rhombohedral Ti₃W₂Mo₄C₉ (R3̄m, #166); r2SCAN meta-GGA; mass per unit volume 9.07 g/cm3; cohesive energy 7.20 eV/atom; DOS at E_F 0.12 per eV per atom
orthorhombic TlOCN (Ima2, #46); DFT (PBE); mass per unit volume 5.26 g/cm3; formation energy ΔE_cp relative to the most competing phases 97 meV/atom; cohesive energy 5.05 eV/atom
monoclinic Pb₂YSbO₆ (C2/c, #15); DFT (PBE); mass per unit volume 8.04 g/cm3; formation energy ΔE_cp relative to the most competing phases 12 meV/atom; cohesive energy 5.00 eV/atom
triclinic Ag₂CoF₇ (P1̄, #2); r2SCAN+U; mass per unit volume 3.81 g/cm3; formation energy ΔE_cp relative to the most competing phases 59 meV/atom
monoclinic WHICl (P2₁/m, #11); r2SCAN+U+rVV10; mass per unit volume 5.75 g/cm3; formation energy ΔE_cp relative to the most competing phases 163 meV/atom
rhombohedral MnHfF₆ (R3̄, #148); r2SCAN+U; mass per unit volume 4.45 g/cm3; formation energy ΔE_cp relative to the most competing phases -2 meV/atom [measured: MnHfF6 (Fm-3m): density 4.25 g/cm³ (X-ray density, X-ray powder diffraction)]
YCo4P3 (P4/mmm); DFT (PBE); mass per unit volume 6.73 g/cm3; cohesive energy 5.19 eV/atom; DOS at E_F 0.66 per eV per atom
Na12Cu3Se8 (I-4m2); r2SCAN+rVV10; mass per unit volume 3.21 g/cm3; formation energy ΔE_cp relative to the most competing phases 138 meV/atom; cohesive energy 2.97 eV/atom; DOS at E_F 0.36 per eV per atom
Ca(OH)2 (P21/c); r2SCAN+rVV10; mass per unit volume 2.65 g/cm3; formation energy ΔE_cp relative to the most competing phases 12 meV/atom; cohesive energy 4.56 eV/atom [measured: Ca(OH)2 (P-3m1): cohesive energy 2097.9 kJ/mol (298 K, enthalpy of atomisation at 298.15 K); Ca(OH)2 (hexagonal, P-3m1): density 2.2 g/cm³]
triclinic Li₅Mn₃Al₂O₁₀ (P1̄, #2); DFT (PBE); mass per unit volume 3.81 g/cm3; formation energy ΔE_cp relative to the most competing phases 32 meV/atom; cohesive energy 5.06 eV/atom
Nb2W7S (P4/nmm); r2SCAN+rVV10; mass per unit volume 15.49 g/cm3; formation energy ΔE_cp relative to the most competing phases 49 meV/atom; cohesive energy 7.75 eV/atom; DOS at E_F 0.45 per eV per atom
La2InSe4Cl (Pbam); r2SCAN+rVV10; mass per unit volume 6.21 g/cm3; formation energy ΔE_cp relative to the most competing phases 1 meV/atom; cohesive energy 4.84 eV/atom
Ba4Zn4Pb3Sb4 (P-42m); r2SCAN meta-GGA; mass per unit volume 6.37 g/cm3; formation energy ΔE_cp relative to the most competing phases 174 meV/atom; cohesive energy 2.73 eV/atom; DOS at E_F 0.44 per eV per atom
orthorhombic Sn₂IF₃ (Cmcm, #63); r2SCAN+rVV10; mass per unit volume 5.30 g/cm3; formation energy ΔE_cp relative to the most competing phases -6 meV/atom; cohesive energy 3.82 eV/atom
BaSrCu2O4 (I4/mmm); DFT (PBE); mass per unit volume 5.91 g/cm3; formation energy ΔE_cp relative to the most competing phases 58 meV/atom; cohesive energy 4.51 eV/atom; DOS at E_F 0.19 per eV per atom
Hf2Nb3Ni6Ir9 (R-3m); r2SCAN meta-GGA; mass per unit volume 16.00 g/cm3; formation energy ΔE_cp relative to the most competing phases 37 meV/atom; cohesive energy 6.77 eV/atom; DOS at E_F 0.40 per eV per atom